According to RPBE ΔSCF on r2SCAN+rVV10 geometries, a surface Ir atom (bonded to H and 9 Ir, and to C and B of the adsorbate; 0.1 Å above the adsorbate-free surface's top heavy atom; one of 3 alike) beside intact adsorbed BMe3 on bare Ir(111) (coverage 0.98 per nm²) (remark: its lab check passed, but had no case like this; at best metastable, as a reacted form is lower) has an Ir 4f7/2 BE (vs. EF, one-point calibration to experiment) of 60.63 eV and an EB(Ir 4f7/2) − EB(substrate Ir 4f7/2) of -0.18 eV.